Relaxed structures from a DFT study of amorphous Ti36Si24O40; melt-quenched

They can include metastable forms, forms that only their symmetry keeps from distorting, and reference structures, such as a clean host or a free molecule. Many lattices were held, and may come from another functional. Learned potentials proposed many of the starting structures, and made any amorphous part.

A cell of the glass (56 O, 34 Si and 50 Ti atoms), relaxed in PBEsol with its volume free:
140
Lattice="12.1465 0 0 0 12.1465 0 0 0 12.1465" pbc="T T T"
O 6.571 6.755 0.006
O 9.043 2.712 0.125
O 11.417 4.07 0.085
O 10.978 9.152 0.284
O 1.392 9.758 0.257
O 8.516 10.659 0.287
Ti 3.298 3.979 0.417
Ti 9.2 0.347 0.48
O 8.992 6.049 0.465
Ti 4.814 6.948 0.607
Ti 6.591 10.214 0.788
Ti 3.957 0.786 0.858
Ti 10.528 7.278 1.016
Ti 9.808 4.256 1.146
Ti 7.17 2.136 1.194
O 1.816 4.894 1.206
O 4.764 10.949 1.199
O 0.378 7.62 1.467
Si 11.921 0.532 1.575
Ti 7.56 6.877 1.711
O 6.447 8.637 1.752
Ti 0.084 9.749 1.843
O 5.57 1.294 1.885
O 9.039 8.268 1.856
Si 1.966 11.569 2.037
O 4.027 3.671 2.066
O 8.532 1.254 2.247
O 6.95 11.311 2.23
O 10.843 6.008 2.351
Si 7.115 4.317 2.611
O 10.225 3.412 2.654
Si 3.395 7.361 2.789
Si 5.43 6.109 3.033
Si 10.619 11.3 3.007
Si 2.796 1.282 3.13
Ti 2.784 4.885 3.13
Ti 5.204 11.649 3.135
Ti 0.204 6.733 3.231
Si 9.354 9.3 3.2
Si 2.546 9.502 3.236
Ti 10.344 1.703 3.338
Ti 5.05 2.596 3.351
O 0.93 8.921 3.503
Ti 8.224 11.816 3.514
O 0.902 5.088 3.843
Ti 6.323 8.472 3.793
Ti 0.646 0.339 4.184
Si 8.393 7.033 4.26
O 11.835 2.016 4.707
Ti 11.494 9.382 4.664
Si 7.188 3.304 4.84
O 11.613 7.393 4.856
Si 4.239 9.758 4.897
Si 6.362 0.887 4.994
Si 3.15 3.153 5.052
Si 4.946 4.699 5.066
Si 3.738 0.717 5.211
Ti 4.322 7.133 5.201
Si 6.658 10.679 5.167
Ti 0.835 3.816 5.335
O 0.592 10.81 5.273
Si 8.711 1.499 5.355
Si 8.528 5.132 5.659
Ti 8.684 9.168 5.732
O 2.057 0.584 5.866
Si 6.612 6.586 5.873
Ti 10.365 6.947 6.281
O 10.476 9.774 6.252
Ti 5.199 2.486 6.482
Si 6.016 8.88 6.544
Ti 10.931 2.017 6.566
O 1.116 5.055 6.753
O 3.46 6.908 6.921
Ti 1.225 11.391 6.936
Ti 4.969 11.525 6.932
Ti 3.064 4.974 6.973
O 0.666 2.506 7.069
Si 10.21 4.571 7.187
O 11.684 0.234 7.261
Ti 2.541 2.06 7.301
Ti 7.984 3.203 7.348
O 8.954 7.807 7.308
Ti 3.563 8.892 7.313
Si 7.565 11.023 7.425
O 3.009 10.82 7.583
O 11.666 7.482 7.73
Si 8.933 0.915 7.825
Si 5.803 4.523 7.781
Ti 10.308 10.929 7.777
Ti 8.076 6.043 8.062
O 0.168 10.169 8.078
Ti 5.26 6.971 8.167
Si 6.63 1.204 8.261
Ti 0.29 4.03 8.278
O 2.498 3.78 8.457
O 2.003 8.29 8.498
Si 0.424 8.632 8.485
Ti 8.124 8.845 8.732
O 1.79 0.689 8.802
Si 9.969 2.931 8.912
Si 4.525 1.994 9.02
O 5.067 11.242 9.023
Ti 12.011 1.045 9.083
O 4.648 8.749 9.118
O 9.813 9.728 9.184
O 6.916 7.262 9.262
Ti 11.142 6.491 9.427
Si 5.928 9.832 9.44
Ti 3.207 11.687 9.426
O 3.878 6.486 9.519
O 0.376 5.33 9.695
O 9.363 6.171 9.684
Si 6.984 4.273 9.807
O 0.404 2.703 9.93
Ti 4.049 4.616 9.864
O 11.958 8.319 9.966
Si 9.784 0.33 10.068
Ti 2.322 2.408 10.224
Ti 3.062 8.038 10.248
O 2.755 10.037 10.28
Ti 8.045 2.11 10.527
Ti 5.793 0.314 10.615
O 8.482 8.506 10.815
O 2.292 4.255 10.873
Ti 7.972 6.696 10.887
O 6.086 10.374 11.048
Si 5.508 2.871 11.091
Ti 10.86 2.454 11.227
Ti 9.766 10.017 11.155
O 1.893 6.909 11.254
O 3.829 11.985 11.288
Si 11.635 12.054 11.446
O 11.398 6.57 11.549
Ti 0.816 5.291 11.693
O 4.272 5.459 11.844
Ti 0.538 8.177 11.762
O 7.355 0.765 11.853
O 4.031 8.492 11.928
O 2.799 2.099 12.11
Ti 3.232 10.278 12.139

A cell of the glass (56 O, 34 Si and 50 Ti atoms), relaxed in PBEsol with its volume free:
140
Lattice="12.2373 0 0 0 12.2373 0 0 0 12.2373" pbc="T T T"
O 6.743 7.297 0.044
Si 11.809 9.818 0.023
Si 1.408 11.521 0.017
Si 10.458 0.992 0.244
Si 12.005 5.77 0.297
Si 2.864 1.378 0.425
Ti 2.41 5.907 0.403
Ti 4.041 11.281 0.431
Si 3.822 3.642 0.517
Ti 5.02 8.464 0.451
O 6.019 10.372 0.565
Ti 1.974 9 0.679
Ti 9.499 10.538 0.684
Si 5.621 1.233 0.785
Si 8.081 0.54 0.911
O 4.33 6.688 0.894
Si 0.51 1.344 1.129
Si 9.726 5.468 1.241
Ti 10.518 7.895 1.213
Ti 6.355 3.634 1.368
O 3.747 9.538 1.444
Ti 9.294 2.87 1.67
O 1.968 7.375 1.725
Ti 7.622 7.282 1.835
O 6.618 5.583 1.898
O 8.832 8.952 1.902
Si 11.351 11.668 1.888
Ti 12.017 3.837 2.064
O 6.079 8.517 2.246
Si 2.285 4.194 2.364
Ti 4.405 5.37 2.373
O 1.508 9.953 2.479
Ti 7.091 10.376 2.471
Ti 4.131 2.365 2.734
Ti 0.519 6.727 2.695
O 7.734 3.255 2.813
O 11.344 8.053 2.934
Si 4.974 12.108 2.902
Ti 7.075 1.386 3.095
Si 9.106 12.094 3.106
O 10.493 3.106 3.242
O 5.353 3.823 3.188
Ti 10.302 9.825 3.226
Ti 3.268 10.164 3.217
Si 1.545 2.138 3.271
Ti 11.36 1.424 3.605
O 12.151 5.123 3.576
Ti 0.749 11.123 3.732
Ti 6.908 4.906 3.792
O 7.504 7.002 3.882
Si 2.933 0.39 4.001
O 5.048 6.204 4.036
Ti 5.801 8.099 4.17
O 3.93 8.57 4.157
O 6.872 9.79 4.397
O 8.751 4.975 4.471
O 1.011 7.511 4.503
Ti 10.603 4.647 4.554
O 11.713 10.092 4.627
O 9.551 8.704 4.751
O 2.142 10.146 4.981
Ti 11.534 8.214 5.078
Si 8.238 0.497 5.307
O 10.673 6.476 5.27
Ti 8.803 6.913 5.341
Ti 2.48 8.229 5.344
Ti 5.999 11.432 5.256
O 11.553 1.399 5.474
Si 6.264 1.857 5.529
O 6.518 4.851 5.727
Ti 8.42 10 5.714
Ti 1.232 1.535 5.772
Ti 4.857 5.713 5.937
O 3.817 4.212 6.023
O 5.725 7.684 6.04
O 10.241 3.619 6.061
Ti 8.291 3.967 6.271
O 3.13 6.728 6.288
O 1.05 3.35 6.366
O 4.353 11.548 6.406
O 8.252 8.197 6.758
O 12.061 8.59 6.781
Ti 2.597 10.826 6.807
O 1.049 11.991 6.822
O 2.943 1.801 6.896
O 8.674 5.787 6.914
O 6.737 10.359 6.879
O 2.528 8.959 7.113
Si 9.611 11.811 7.059
Ti 10.642 2.058 7.178
Ti 2.611 3.596 7.206
Ti 4.601 0.929 7.345
Ti 6.45 8.556 7.555
Ti 7.54 1.559 7.663
Ti 11.058 9.718 7.774
O 4.86 5.958 7.936
Si 11.931 12.175 7.888
Ti 3.449 7.435 8.084
O 6.129 0.33 8.393
Ti 8.937 6.921 8.413
O 4.706 8.748 8.457
Si 7.123 3.761 8.63
O 10.069 8.456 8.648
Ti 7.502 11.159 8.568
O 11.321 2.982 8.691
O 2.946 11.005 8.654
O 6.959 6.954 8.777
O 2.781 4.342 9.031
O 10.073 5.52 9.07
O 7.47 9.341 9.082
Si 9.327 0.897 9.185
O 3.944 1.415 9.225
Si 5.884 5.649 9.274
Ti 9.649 3.678 9.443
O 1.503 1.707 9.72
Si 0.148 10.802 9.81
Ti 2.429 0.093 10.026
Ti 11.835 1.581 9.965
Ti 3.828 9.692 10.01
Si 3.285 5.65 10.134
Ti 5.426 0.776 10.318
Si 7.716 2.206 10.403
Ti 3.031 2.871 10.432
O 6.775 11.478 10.402
O 8.821 7.349 10.463
Si 2.178 7.732 10.491
Ti 7.068 8.093 10.522
Ti 9.99 9.056 10.518
Si 10.303 11.633 10.621
O 4.217 11.473 10.736
O 5.296 8.794 10.82
Ti 10.095 6.038 10.938
Si 12.112 7.696 11.114
Si 5.621 3.15 11.189
O 8.176 9.57 11.541
Si 10.811 3.512 11.848
Si 8.31 4.219 11.773
Ti 5.509 5.642 11.864
Si 7.257 10.96 11.856
Si 1.084 3.545 12.07

A cell of the glass (56 O, 34 Si and 50 Ti atoms), relaxed in PBEsol with its volume free:
140
Lattice="12.2474 0 0 0 12.2474 0 0 0 12.2474" pbc="T T T"
O 6.635 0.906 0.381
Ti 2.502 7.147 0.361
Ti 11.732 7.131 0.399
Ti 0.779 11.623 0.379
Si 3.304 0.767 0.522
Ti 8.316 2.064 0.526
O 11.73 3.957 0.64
Ti 10.266 12.025 0.561
Ti 0.285 2.264 0.855
O 10.225 5.909 0.933
O 8.987 10.606 1.036
O 1.012 5.998 1.064
Si 4.653 8.399 1.067
O 9.243 3.615 1.216
Ti 5.414 2.149 1.325
O 11.554 10.564 1.279
Si 4.86 4.793 1.434
Ti 7.332 11.619 1.537
O 11.842 0.608 1.564
O 8.682 8.03 1.595
Si 4.737 11.411 1.598
Ti 10.296 9.107 1.657
O 8.967 0.669 1.8
O 7.204 2.652 2.084
O 11.693 7.913 2.238
Si 2.471 11.264 2.204
Ti 10.683 4.445 2.278
Ti 7.749 4.537 2.286
Si 2.591 8.839 2.344
O 1.29 2.613 2.424
O 7.07 6.327 2.631
Ti 2.949 1.842 2.833
Si 3.507 6.363 2.812
O 7.32 10.119 2.781
Ti 0.956 6.876 2.87
Ti 7.388 8.219 2.992
Ti 11.884 11.437 3.045
O 11.137 2.846 3.122
O 4.86 2.271 3.204
O 6.826 0.367 3.277
O 9.307 5.122 3.469
O 12.042 5.284 3.475
Si 4.834 8.486 3.463
O 10.594 9.98 3.539
Ti 8.789 0.145 3.796
Ti 5.723 5.82 3.859
Ti 6.787 2.224 4.019
O 2.734 3.678 4.022
O 6.77 4.148 3.968
O 10.695 0.275 4.099
Ti 0.641 3.493 4.081
Ti 6.209 10.865 4.2
O 0.86 11.14 4.364
O 8.665 1.937 4.505
O 8.375 8.223 4.566
O 2.886 1.244 4.677
Ti 10.564 1.963 4.935
Ti 10.527 5.596 4.851
O 1.286 6.899 4.906
Ti 2.653 11.58 4.879
Ti 4.186 2.658 5.042
Ti 2.736 8.254 4.963
O 4.602 11.479 4.998
O 0.372 1.879 5.056
Ti 2.592 5.357 5.149
O 10.933 7.44 5.121
O 7.98 11.317 5.097
Ti 10.871 9.251 5.217
O 10.988 3.827 5.329
O 4.471 4.574 5.579
O 5.944 1.989 5.704
O 6.371 6.103 5.834
O 6.213 9.646 5.775
O 1.335 4.025 6.024
O 3.557 6.964 6.026
Ti 7.956 7.106 5.953
O 2.833 9.894 6.028
O 0.291 9.206 6.101
O 9.131 5.737 6.269
Ti 1.798 1.893 6.379
O 9.817 10.017 6.534
O 2.029 0.009 6.634
O 11.672 5.588 6.718
Ti 0.27 7.281 6.688
Ti 7.867 10.108 6.691
Ti 4.745 10.365 6.703
O 10.554 1.899 6.818
Si 5.486 5.106 6.766
O 3.613 2.351 6.958
Ti 11.871 3.596 7.085
Ti 1.103 10.672 7.161
O 7.828 8.191 7.376
O 11.735 11.685 7.539
Ti 5.356 2.078 7.573
O 6.159 3.888 7.629
O 0.651 2.02 7.835
O 1.754 6.786 7.782
O 4.631 8.847 7.833
Si 6.538 11.999 7.856
Ti 10.169 5.748 7.964
O 4.884 5.876 8.075
Ti 3.564 7.279 8.115
Ti 11.285 1.077 8.395
Ti 10.379 10.499 8.42
Si 10.947 8.057 8.555
Si 9.481 3.563 9.117
Si 7.917 10.626 9.146
Si 4.65 0.058 9.198
Ti 8.491 8.073 9.239
Si 0.5 9.456 9.235
Si 2.774 10.717 9.339
Ti 5.405 9.762 9.471
Si 11.844 4.429 9.604
Ti 5.552 4.614 9.575
Ti 1.057 7.014 9.634
Si 8.222 5.629 9.932
Si 9.351 0.033 10.206
Si 5.141 2.193 10.281
Si 7.562 2.776 10.316
Si 10.806 6.499 10.365
Si 3.253 8.312 10.441
Si 2.651 0.567 10.514
Si 3.132 5.675 10.49
Si 0.386 0.993 10.682
Si 11.474 11.098 10.666
Ti 6.812 0.194 10.785
Si 10.485 2.024 10.885
Si 6.656 7.973 10.979
Si 10.46 8.772 11.171
Ti 8.349 10.074 11.523
Si 1.01 9.087 11.565
Ti 10.054 4.416 11.74
Ti 0.939 4.83 11.743
Ti 3.589 3.506 11.827
Si 6.993 4.678 11.827
Si 5.047 6.308 11.835
Ti 3.323 10.416 11.943
Si 5.866 10.108 12.044
O 1.756 3.118 12.097
Ti 8.909 7.027 12.153
